Relaxed structures from a DFT study of these cases:
- W on Zn's site with added H near the interface of amorphous HfO2 on amorphous InGaZn4O7
- W on Zn's site near the interface of amorphous HfO2 on amorphous InGaZn4O7

They can include metastable forms and reference structures, such as a clean host or a free molecule. Learned potentials proposed many of the starting structures, and made any amorphous part.

A periodic cell (Ga11HHf40In11O157WZn43, net moment 1 μB), relaxed in r2SCAN:
264
Lattice="11 0 0 0 11 0 0 0 26.5684" pbc="T T T"
O 4.381 8.602 0.091
O 2.935 6.458 0.625
O 10.943 7.116 0.561
In 1.499 2.538 0.817
O 6.742 8.957 0.924
O 9.694 9.489 0.905
Zn 0.099 10.817 1.03
Zn 7.313 7.103 1.109
O 6.152 5.542 1.306
O 1.857 9.985 1.272
Zn 5.885 1.787 1.445
O 1.283 4.487 1.443
Zn 2.835 8.365 1.4
O 5.168 10.969 1.511
In 7.958 10.499 1.599
Zn 4.402 6.007 1.946
O 10.858 1.59 1.987
Zn 3.303 0.049 2.081
Zn 10.148 7.921 2.184
O 7.79 1.447 2.275
O 2.62 1.846 2.441
Zn 5.492 9.141 2.515
O 5.412 3.218 2.619
O 8.9 4.142 2.606
Ga 9.29 2.376 2.716
Zn 6.923 4.361 2.668
O 8.397 7.248 2.773
O 4.177 7.8 2.827
Zn 1.452 5.172 3.196
O 3.438 5.396 3.56
O 0.088 6.507 3.634
O 7.004 9.954 3.583
Zn 0.962 1.831 3.691
In 3.715 3.198 3.73
O 10.22 9.169 3.914
O 3.945 10.56 3.956
In 9.042 5.689 4.092
Zn 5.733 0.21 4.407
O 1.687 3.512 4.4
Zn 8.154 8.646 4.396
O 9.922 1.89 4.46
O 2.148 8.37 4.523
O 7.107 4.854 4.59
Ga 3.562 7.03 4.562
Zn 10.076 10.959 4.646
Ga 0.375 7.948 4.763
O 4.977 2.024 5.038
O 1.237 0.306 5.077
Ga 2.697 10.037 5.133
Zn 6.349 3.325 5.409
O 8.252 7.189 5.646
O 5.027 7.395 5.634
Zn 1.014 4.649 5.872
O 10.027 4.947 5.857
Zn 6.499 6.138 6.015
Zn 9.511 3.045 6.06
O 2.34 6.085 6.099
O 8.861 10.468 6.077
O 5.946 10.818 6.419
O 0.086 7.946 6.582
Ga 1.155 1.305 6.655
O 7.724 2.42 6.714
Zn 4.618 1.299 6.784
O 5.371 4.493 6.784
Zn 5.276 8.938 6.779
Ga 7.625 0.515 6.936
O 0.384 2.934 6.897
O 3.197 9.509 6.874
Zn 3.733 5.324 7.266
In 9.432 6.545 7.296
Zn 10.102 9.566 7.25
Zn 2.032 7.693 7.445
O 2.81 1.141 7.47
O 0.209 0.16 7.779
O 7.615 5.534 7.98
In 6.571 3.666 8.367
O 6.273 8.357 8.405
O 5.204 2.054 8.501
O 3.62 6.929 8.467
Ga 2.611 10.436 8.514
Zn 0.599 3.867 8.651
O 2.555 4.139 8.743
O 10.694 5.598 8.744
O 9.275 8.407 8.652
O 7.707 0.288 8.761
O 1.547 8.94 8.988
Zn 3.289 2.385 9.187
Ga 0.256 0.915 9.479
Zn 4.524 8.357 9.504
Zn 5.762 0.56 9.556
In 6.649 6.468 9.58
O 4.215 10.308 9.577
O 10.681 2.589 9.812
In 7.585 9.352 9.817
O 2.036 0.711 9.933
O 5.233 4.939 9.981
In 10.755 8.904 10.084
In 3.137 5.625 10.165
O 7.291 3.153 10.413
Zn 8.2 1.398 10.461
Ga 10.181 5.816 10.454
O 10.18 10.864 10.474
O 8.369 6.114 10.875
O 5.973 7.95 10.932
H 3.494 8.156 10.958
O 6.875 0.015 11.11
O 3.961 2.221 11.057
O 0.368 7.15 11.121
Zn 5.468 3.472 11.326
In 3.445 0.061 11.54
O 8.903 8.857 11.453
Zn 8.309 4.259 11.666
O 10.329 4.506 11.73
Zn 10.722 2.586 11.779
W 2.115 7.642 11.861
O 1.842 9.46 11.852
O 2.164 4.776 12.228
O 9.046 1.59 12.321
Zn 9.385 10.597 12.261
Zn 2.652 2.809 12.393
Zn 8.324 7.363 12.528
Ga 5.263 8.064 12.693
O 4.803 9.844 12.657
O 3.652 7.088 12.887
O 0.991 1.849 13.021
Zn 6.474 10.85 13.008
Zn 0.426 5.359 13.149
O 5.144 4.052 13.191
O 3.708 1.006 13.474
O 6.617 7.079 13.487
O 8.164 4.129 13.596
O 1.339 7.188 13.59
Zn 3.49 5.115 13.696
O 9.613 6.633 13.836
Zn 0.995 0.029 13.879
O 6.559 1.656 13.857
Ga 8.291 2.3 13.916
O 10.272 10.008 13.875
Zn 6.47 5.133 14.01
O 7.303 9.646 14.325
O 2.945 3.249 14.414
Zn 10.712 8.145 14.368
Zn 4.134 10.367 14.634
Hf 4.811 2.296 14.696
O 10.882 4.253 14.709
O 2.202 9.81 14.818
O 4.697 8.402 14.863
Hf 1.156 2.757 15.066
O 9.362 1.543 15.215
Hf 2.694 7.795 15.24
Hf 9.248 5.292 15.369
O 3.07 5.837 15.506
Hf 8.861 10.342 15.459
Hf 6.618 7.911 15.605
O 1.027 0.935 15.721
O 7.269 5.926 15.651
O 4.808 0.736 16.049
O 0.748 7.824 16.045
O 5.087 3.828 16.055
O 8.618 8.336 16.112
O 8.187 3.768 16.236
O 7.624 0.44 16.63
O 10.431 9.95 16.65
O 1.861 3.383 16.859
Hf 1.458 10.279 16.914
O 5.378 6.568 17.038
O 3.007 8.768 17.04
O 9.823 6.003 17.13
Hf 3.387 4.737 17.196
O 6.04 9.101 17.155
Hf 8.768 2.107 17.253
Hf 6.6 4.726 17.399
Hf 10.309 7.964 17.507
Hf 5.87 0.09 17.708
O 10.252 3.496 18.084
O 2.008 0.712 18.153
Hf 4.491 7.937 18.185
O 10.158 0.991 18.32
O 7.252 2.855 18.345
Hf 0.917 2.3 18.543
O 4.896 4.298 18.531
O 3.008 6.297 18.451
O 0.683 9.207 18.592
O 7.688 5.842 18.743
O 8.921 8.648 18.941
O 4.636 9.931 18.942
O 7.432 0.264 19.095
O 5.101 1.522 19.241
Hf 9.578 5.131 19.197
O 0.213 6.701 19.234
O 2.302 3.832 19.253
Hf 9.286 10.631 19.62
O 5.627 7.453 19.842
Hf 4.18 3.254 20.114
Hf 1.794 5.665 20.164
Hf 7.68 7.698 20.267
Hf 7.185 2.021 20.36
O 8.638 3.653 20.398
O 0.607 2.007 20.521
Hf 1.121 8.855 20.466
Hf 4.365 0.002 20.581
O 2.409 10.365 20.688
O 10.919 4.668 20.779
O 2.679 7.556 20.79
O 8.958 1.153 20.876
O 8.95 6.399 20.958
O 10.841 10.355 21.03
O 5.887 3.452 21.131
O 3.346 1.707 21.206
O 3.532 4.955 21.271
O 8.317 9.527 21.278
O 6.149 0.551 21.479
Hf 9.998 2.77 21.589
Hf 4.702 7.361 21.696
Hf 1.582 0.808 21.91
O 4.747 9.435 21.862
O 10.959 7.932 22.042
O 6.734 7.956 22.154
O 1.377 5.854 22.365
Hf 10.166 5.912 22.521
O 7.83 2.547 22.684
O 5.741 5.883 22.666
Hf 6.631 10.012 22.688
O 1.637 3.077 22.867
Hf 9.952 9.86 22.898
O 10.803 1.127 22.98
Hf 6.508 4.066 23.013
O 1.453 9.706 23.044
O 10.267 3.941 23.24
Hf 2.847 4.521 23.172
O 3.609 7.389 23.4
Hf 1.567 7.662 23.442
O 8.258 5.474 23.48
O 4.587 3.45 23.63
O 8.303 10.875 23.552
O 2.424 0.895 23.807
O 8.88 8.238 23.766
Hf 7.109 7.084 24.106
O 5.716 0.61 24.257
Hf 0.453 2.456 24.525
O 10.961 6.726 24.489
O 6.108 8.912 24.489
Hf 7.736 1.476 24.651
O 2.441 5.679 24.805
O 10.713 9.745 24.843
Hf 4.066 1.843 24.87
Zn 9.09 4.143 24.94
O 7.143 3.548 24.999
Hf 1.819 10.4 25.077
O 9.504 2.096 25.16
O 5.606 6.104 25.256
O 2.095 8.374 25.285
O 2.361 2.96 25.483
Hf 3.909 7.132 25.462
O 10.947 4.122 25.744
Hf 9.847 8.106 25.667
O 3.66 0.023 25.813
O 8.178 7.022 25.92
O 0.811 0.926 26.046
Hf 5.56 10.171 26.065
O 7.292 0.356 26.308
Zn 5.877 4.382 26.285
O 5.041 2.609 26.42
Hf 1.077 5.661 26.379

A periodic cell (Ga11HHf40In11O157WZn43, charge +3), relaxed in r2SCAN:
264
Lattice="11 0 0 0 11 0 0 0 26.5684" pbc="T T T"
O 4.358 8.651 0.181
O 10.997 7.132 0.532
O 2.943 6.488 0.669
In 1.594 2.481 0.829
O 9.733 9.485 0.875
O 6.745 8.919 0.955
Zn 0.178 10.775 1.012
Zn 7.348 7.077 1.091
O 6.196 5.491 1.334
O 1.361 4.436 1.416
Zn 5.99 1.801 1.463
Zn 2.807 8.343 1.461
O 5.257 10.993 1.512
O 1.833 9.938 1.597
In 7.99 10.455 1.584
Zn 4.447 6.008 1.921
Zn 3.389 0.02 2.031
O 10.974 1.539 1.992
Zn 10.214 7.932 2.133
O 7.889 1.398 2.263
O 2.729 1.804 2.438
O 9.043 4.082 2.506
Zn 5.497 9.132 2.542
Zn 7.069 4.33 2.609
Ga 9.397 2.312 2.675
O 8.488 7.192 2.738
O 5.658 3.067 2.889
O 4.194 7.748 2.882
Zn 1.58 5.102 3.169
O 3.571 5.298 3.534
O 0.237 6.479 3.533
O 7.105 9.898 3.597
Zn 1.048 1.731 3.704
In 3.794 3.115 3.733
O 10.312 9.124 3.872
O 4.111 10.43 3.855
In 9.196 5.619 3.983
Zn 8.227 8.541 4.348
Zn 5.861 0.152 4.426
O 9.979 1.78 4.438
O 1.764 3.43 4.362
O 7.33 4.685 4.568
Ga 3.68 6.942 4.562
Ga 0.468 7.902 4.669
Zn 10.128 10.87 4.66
O 2.269 8.316 4.863
O 4.944 1.838 5.1
Ga 2.851 10.061 5.071
O 1.362 0.278 5.166
Zn 6.363 3.155 5.162
O 8.288 7.097 5.603
O 10.129 4.86 5.739
O 5.133 7.311 5.677
Zn 1.092 4.498 5.846
Zn 6.599 5.999 5.867
Zn 9.552 2.997 5.972
O 2.464 5.91 5.953
O 9.116 10.294 6.213
O 0.068 7.686 6.444
O 6.27 10.727 6.46
O 5.464 4.392 6.568
O 7.85 2.303 6.702
Zn 5.563 8.885 6.706
O 3.716 9.976 6.726
Zn 4.567 0.949 6.751
Ga 1.109 1.226 6.767
O 0.377 2.874 6.879
Ga 7.915 0.436 6.968
Zn 3.852 5.191 7.139
Zn 2.05 7.415 7.143
In 9.492 6.375 7.186
Zn 10.483 9.369 7.313
O 2.698 1.161 7.734
O 0.093 0.174 7.893
O 7.68 5.426 7.955
In 6.603 3.542 8.153
O 3.63 6.886 8.34
O 1.602 8.936 8.256
O 5.255 1.905 8.353
O 2.593 4.169 8.437
Ga 2.78 10.367 8.404
O 6.511 8.326 8.509
Zn 0.655 3.737 8.645
O 10.672 5.404 8.678
O 9.759 8.105 8.816
O 7.88 0.19 8.88
Zn 3.461 2.545 8.971
Zn 5.913 0.251 9.114
Zn 4.515 8.27 9.373
O 4.356 10.161 9.394
In 6.58 6.366 9.456
O 5.196 4.728 9.613
In 8.168 9.199 9.568
Ga 0.4 0.598 9.661
O 0.345 2.352 9.958
In 3.221 5.564 9.966
In 0.628 8.706 10.054
O 7.181 3.141 10.226
O 2.01 10.83 10.21
Ga 10.006 5.852 10.282
O 10.326 10.296 10.481
Zn 7.768 1.368 10.621
O 5.288 7.277 10.827
O 3.658 2.333 10.915
O 8.243 6.258 10.85
O 6.126 0.441 11.119
O 2.481 8.221 11.081
Zn 5.326 3.453 11.157
O 0.257 6.93 11.178
In 3.974 0.19 11.308
Zn 8.038 4.285 11.448
O 10.027 4.347 11.391
Zn 10.675 2.532 11.726
H 2.694 8.926 11.71
O 7.968 9.196 11.658
O 9.019 1.436 12.119
Zn 9.4 10.467 12.16
W 1.853 6.514 12.265
Zn 2.598 2.449 12.527
Zn 8.053 7.448 12.542
Ga 4.97 7.744 12.567
O 4.607 9.548 12.563
O 1.31 4.929 12.787
Zn 6.499 10.436 12.778
O 3.591 6.446 12.9
O 5.251 3.918 13.024
O 0.814 1.992 13.19
Zn 10.139 4.957 13.202
O 3.785 0.955 13.322
O 8.186 4.004 13.372
O 6.374 6.995 13.498
O 1.45 7.884 13.472
Ga 8.271 2.173 13.732
O 6.605 1.436 13.787
O 9.433 6.715 13.764
O 10.132 10.048 13.856
Zn 6.589 4.951 14.075
Zn 0.647 0.283 14.229
O 2.98 3.257 14.336
Zn 3.948 4.973 14.28
Zn 10.603 8.198 14.283
O 7.145 9.552 14.398
Hf 4.934 2.192 14.568
Zn 3.975 10.348 14.56
O 4.4 8.392 14.929
O 10.663 4.508 14.999
O 9.271 1.524 15.109
Hf 1.132 3.14 15.128
O 2.017 10.094 15.079
Hf 2.408 7.974 15.448
Hf 6.415 7.932 15.547
Hf 8.746 10.262 15.498
O 5.329 3.953 15.642
O 2.901 6 15.608
O 7.216 6.032 15.675
Hf 9.263 5.827 15.779
O 0.865 1.365 15.916
O 0.419 7.518 15.946
O 4.804 0.774 16.002
O 8.629 8.205 16.059
O 8.33 4.055 16.302
O 10.472 9.964 16.52
O 7.654 0.453 16.659
O 1.808 3.714 16.901
O 5.161 6.553 17.048
Hf 8.83 2.232 17.116
O 5.969 9.143 17.112
Hf 1.368 10.675 17.105
O 2.683 8.882 17.246
Hf 6.538 4.719 17.328
Hf 3.269 5.077 17.409
O 9.819 6.202 17.623
Hf 5.879 0.188 17.715
Hf 10.412 8.157 17.694
O 10.156 1.093 18.233
O 7.229 2.814 18.205
O 10.152 3.596 18.165
Hf 4.458 8.092 18.206
O 2.084 1.071 18.256
O 4.787 4.167 18.331
Hf 0.872 2.587 18.607
O 7.449 5.792 18.743
O 3.028 6.54 18.69
O 0.408 9.713 18.736
O 8.844 8.753 18.884
O 4.584 10.054 18.904
O 7.389 0.213 19.123
O 5.124 1.583 19.252
O 2.246 4.084 19.302
Hf 9.277 5.111 19.345
O 0.518 7.266 19.38
Hf 9.358 10.716 19.581
O 5.57 7.611 19.842
Hf 4.149 3.35 20.11
Hf 7.111 1.991 20.296
Hf 1.72 5.848 20.341
Hf 7.62 7.894 20.303
O 8.487 3.656 20.463
Hf 1.073 8.965 20.538
Hf 4.321 0.087 20.584
O 0.517 2.177 20.554
O 10.815 4.918 20.746
O 2.374 10.517 20.652
O 8.911 1.2 20.832
O 8.849 6.521 20.937
O 3.311 1.843 21.143
O 5.862 3.493 21.098
O 2.599 7.683 21.109
O 10.788 10.462 21.109
O 3.549 5.071 21.307
O 8.296 9.591 21.281
O 6.094 0.642 21.524
Hf 9.871 2.783 21.683
Hf 4.682 7.396 21.736
Hf 1.554 0.947 21.896
O 4.705 9.511 21.855
O 10.929 7.98 22.06
O 6.68 8.04 22.194
O 1.349 5.846 22.439
Hf 10.103 6.033 22.577
O 7.867 2.566 22.733
O 5.761 5.915 22.693
Hf 6.544 10.093 22.743
O 1.653 3.103 22.908
Hf 9.905 9.877 22.913
O 10.788 1.226 23.013
Hf 6.512 4.082 22.993
O 1.444 9.748 22.974
O 10.259 4.02 23.245
Hf 2.872 4.546 23.215
Hf 1.627 7.708 23.391
O 8.233 5.498 23.472
O 3.674 7.408 23.466
O 8.271 10.893 23.576
O 2.563 0.892 23.711
O 4.607 3.469 23.65
O 8.889 8.202 23.74
Hf 7.081 7.114 24.121
O 5.705 0.623 24.294
O 0.005 6.776 24.472
O 6.081 8.934 24.534
Hf 0.422 2.544 24.566
Hf 7.747 1.498 24.698
O 2.489 5.697 24.849
O 10.718 9.767 24.815
Hf 4.08 1.867 24.908
Hf 1.827 10.451 24.949
O 7.126 3.57 24.997
Zn 9.058 4.204 24.961
O 9.497 2.14 25.214
O 2.14 8.46 25.24
O 5.612 6.155 25.317
O 2.359 2.975 25.477
Hf 3.915 7.191 25.513
Hf 9.88 8.108 25.648
O 10.911 4.187 25.744
O 3.62 0.064 25.869
O 8.211 7.015 25.908
O 0.846 0.924 26.018
Hf 5.546 10.194 26.109
O 7.306 0.347 26.318
Zn 5.871 4.404 26.264
Hf 1.109 5.649 26.393
O 5.038 2.638 26.503

A periodic cell (Ga11HHf40In11O157WZn43, charge +2, net moment 1 μB), relaxed in r2SCAN:
264
Lattice="11 0 0 0 11 0 0 0 26.5684" pbc="T T T"
O 4.364 8.648 0.172
O 10.994 7.13 0.53
O 2.942 6.49 0.668
In 1.589 2.483 0.828
O 6.748 8.919 0.947
O 9.734 9.483 0.875
Zn 0.176 10.775 1.013
Zn 7.346 7.075 1.085
O 6.193 5.489 1.333
O 1.359 4.439 1.416
Zn 5.982 1.801 1.465
Zn 2.817 8.345 1.462
O 5.256 10.991 1.503
O 1.839 9.94 1.58
In 7.99 10.457 1.578
Zn 4.444 6.005 1.924
Zn 3.389 0.025 2.032
O 10.97 1.541 1.993
Zn 10.209 7.928 2.134
O 7.887 1.403 2.251
O 2.724 1.808 2.441
O 9.036 4.086 2.515
Zn 5.5 9.133 2.534
Zn 7.06 4.333 2.62
Ga 9.392 2.316 2.678
O 8.481 7.193 2.733
O 5.648 3.067 2.889
O 4.202 7.747 2.882
Zn 1.571 5.105 3.172
O 3.563 5.301 3.536
O 0.226 6.48 3.532
O 7.104 9.902 3.588
Zn 1.042 1.735 3.708
In 3.788 3.118 3.745
O 10.311 9.128 3.87
O 4.102 10.431 3.854
In 9.182 5.627 3.995
Zn 8.222 8.55 4.35
Zn 5.852 0.137 4.438
O 9.974 1.784 4.439
O 1.756 3.435 4.366
O 7.318 4.685 4.576
Ga 3.677 6.945 4.57
Ga 0.465 7.903 4.67
Zn 10.127 10.872 4.669
O 2.265 8.32 4.833
O 4.931 1.83 5.101
Ga 2.845 10.06 5.075
O 1.358 0.284 5.168
Zn 6.356 3.149 5.173
O 8.29 7.099 5.59
O 10.12 4.866 5.747
O 5.127 7.307 5.687
Zn 1.084 4.503 5.856
Zn 6.596 5.992 5.898
Zn 9.542 3.001 5.978
O 2.454 5.919 5.956
O 9.104 10.296 6.21
O 0.068 7.689 6.441
O 6.256 10.717 6.452
O 5.435 4.372 6.56
O 7.835 2.302 6.694
O 3.698 9.966 6.735
Zn 4.559 0.94 6.756
Ga 1.101 1.233 6.772
Zn 5.537 8.871 6.754
O 0.366 2.88 6.884
Ga 7.897 0.432 6.969
Zn 3.84 5.192 7.152
In 9.479 6.392 7.197
Zn 2.029 7.4 7.178
Zn 10.475 9.372 7.324
O 2.686 1.151 7.74
O 0.077 0.184 7.888
O 7.633 5.449 7.906
In 6.583 3.543 8.155
O 1.571 8.936 8.268
O 5.246 1.894 8.352
O 2.58 4.154 8.423
O 3.61 6.873 8.359
Ga 2.758 10.36 8.417
O 6.48 8.342 8.523
Zn 0.636 3.755 8.657
O 10.652 5.42 8.69
O 9.721 8.111 8.781
O 7.859 0.194 8.876
Zn 3.45 2.537 8.974
Zn 5.894 0.242 9.132
In 6.556 6.379 9.443
O 4.331 10.156 9.411
Zn 4.428 8.254 9.462
O 5.197 4.715 9.591
In 8.154 9.204 9.571
Ga 0.377 0.602 9.661
O 0.342 2.356 9.957
In 3.21 5.522 9.987
In 0.62 8.71 10.091
O 7.19 3.144 10.218
O 1.978 10.815 10.225
Ga 10.012 5.908 10.303
O 10.288 10.304 10.455
Zn 7.763 1.372 10.631
O 8.213 6.259 10.829
O 3.659 2.322 10.912
O 5.295 7.259 10.851
O 2.52 8.176 11.03
O 6.12 0.444 11.122
Zn 5.332 3.449 11.15
In 3.962 0.18 11.334
O 0.103 7.057 11.259
Zn 8.044 4.296 11.446
O 10.026 4.369 11.382
Zn 10.69 2.561 11.733
H 2.702 8.852 11.701
O 7.964 9.207 11.66
O 9.031 1.454 12.115
W 1.852 6.457 12.218
Zn 9.404 10.478 12.157
Zn 2.617 2.49 12.534
Zn 8.059 7.445 12.522
Ga 4.955 7.715 12.592
O 4.623 9.539 12.582
O 1.341 4.856 12.735
Zn 6.505 10.421 12.774
O 5.261 3.909 13.012
O 3.592 6.553 13.095
O 0.833 1.992 13.187
Zn 10.183 4.996 13.185
O 3.8 0.97 13.329
O 8.192 4.023 13.374
O 1.46 7.924 13.441
O 6.398 7.009 13.512
Ga 8.286 2.193 13.73
O 6.627 1.438 13.784
O 9.419 6.722 13.774
O 10.146 10.069 13.848
Zn 6.592 4.971 14.075
Zn 0.689 0.277 14.213
Zn 10.655 8.19 14.183
Zn 3.942 5.001 14.266
O 3.004 3.266 14.36
O 7.177 9.567 14.402
Hf 4.962 2.21 14.559
Zn 4.003 10.362 14.58
O 10.677 4.506 14.987
O 4.449 8.438 15.014
O 9.286 1.556 15.115
Hf 1.145 3.135 15.124
O 2.052 10.103 15.06
Hf 2.433 7.928 15.331
Hf 6.458 7.963 15.548
Hf 8.786 10.277 15.493
O 5.381 3.966 15.625
O 2.886 5.982 15.665
O 7.24 6.06 15.694
Hf 9.287 5.833 15.765
O 0.892 1.359 15.915
O 0.42 7.523 15.914
O 4.832 0.79 16.005
O 8.651 8.241 16.088
O 8.34 4.076 16.319
O 10.509 9.985 16.512
O 7.678 0.458 16.662
O 1.802 3.699 16.915
Hf 8.833 2.246 17.116
O 5.168 6.526 17.071
O 6.017 9.141 17.146
Hf 1.418 10.64 17.077
O 2.681 8.851 17.201
Hf 6.541 4.749 17.327
Hf 3.256 5.073 17.439
O 9.826 6.207 17.616
Hf 5.897 0.18 17.707
Hf 10.429 8.162 17.654
O 10.149 1.102 18.243
O 7.237 2.824 18.215
O 10.164 3.6 18.173
Hf 4.442 8.096 18.161
O 2.098 1.045 18.253
O 4.793 4.154 18.328
Hf 0.879 2.559 18.586
O 3.034 6.537 18.724
O 0.429 9.7 18.719
O 7.459 5.82 18.764
O 8.865 8.75 18.887
O 4.564 10.059 18.879
O 7.391 0.211 19.128
O 5.13 1.58 19.253
O 2.248 4.071 19.311
Hf 9.29 5.118 19.337
O 0.516 7.245 19.384
Hf 9.359 10.714 19.571
O 5.555 7.622 19.827
Hf 4.153 3.336 20.104
Hf 7.119 1.992 20.292
Hf 1.72 5.84 20.343
Hf 7.617 7.874 20.268
O 0.529 2.166 20.548
O 8.49 3.663 20.464
Hf 1.067 8.953 20.521
Hf 4.323 0.075 20.57
O 2.377 10.501 20.655
O 8.918 1.2 20.832
O 10.812 4.902 20.757
O 8.858 6.523 20.939
O 3.316 1.828 21.143
O 5.862 3.487 21.1
O 2.586 7.679 21.13
O 10.788 10.451 21.099
O 3.555 5.069 21.308
O 8.287 9.584 21.276
O 6.097 0.633 21.516
Hf 9.886 2.788 21.664
Hf 4.683 7.386 21.716
O 4.71 9.501 21.845
Hf 1.557 0.935 21.89
O 10.929 7.979 22.06
O 6.682 8.023 22.174
O 1.347 5.841 22.443
Hf 10.103 6.03 22.573
O 7.867 2.56 22.731
O 5.762 5.908 22.689
Hf 6.56 10.076 22.713
O 1.659 3.105 22.905
Hf 9.908 9.868 22.904
O 10.793 1.222 23.006
Hf 6.514 4.075 22.99
O 1.437 9.753 22.978
O 10.261 4.011 23.245
Hf 2.878 4.547 23.211
Hf 1.634 7.709 23.377
O 8.234 5.491 23.471
O 3.681 7.399 23.461
O 8.274 10.884 23.569
O 2.557 0.893 23.715
O 4.609 3.466 23.652
O 8.891 8.192 23.732
Hf 7.079 7.109 24.108
O 5.706 0.629 24.296
O 0.01 6.776 24.472
O 6.09 8.934 24.52
Hf 0.424 2.541 24.557
Hf 7.749 1.491 24.684
O 10.712 9.765 24.814
Hf 4.08 1.863 24.906
O 2.494 5.689 24.852
O 7.126 3.563 24.997
Zn 9.058 4.194 24.956
Hf 1.824 10.449 24.951
O 9.498 2.135 25.209
O 2.145 8.457 25.231
O 5.613 6.153 25.314
O 2.356 2.971 25.478
Hf 3.915 7.186 25.508
Hf 9.88 8.104 25.642
O 10.912 4.184 25.744
O 3.622 0.059 25.863
O 8.209 7.014 25.901
O 0.843 0.921 26.02
Hf 5.551 10.192 26.096
O 7.31 0.34 26.309
Zn 5.871 4.401 26.262
Hf 1.107 5.649 26.389
O 5.03 2.639 26.506
